Calculated properties

compound; case; theory; result
gaseous CoCp(vtms); name: (cyclopentadienyl)(vinyltrimethylsilane)cobalt; ωB97X-D3(BJ); "q_Hirshfeld(Co) 0.21 e; Hirshfeld charge on the Cp ligand -0.15 e; Hirshfeld charge on the vinyltrimethylsilane ligand -0.06 e; Hirshfeld ρ_s(Co) 1.97; Hirshfeld spin population on the Cp ligand 0.13; Hirshfeld spin population on the vinyltrimethylsilane ligand -0.10"
gaseous CoCp(CO)(py)⁻; doublet, anion of: carbonyl(cyclopentadienyl)(pyridine)cobalt; ωB97X-D3(BJ); "q_Hirshfeld(Co) 0.13 e; Hirshfeld charge on the Cp ligand -0.43 e; Hirshfeld (stockholder) charge of bound CO -0.16 e; HPA charge on the py ligand -0.55 e; Hirshfeld ρ_s(Co) 1.85; Hirshfeld spin population on the Cp ligand 0.15"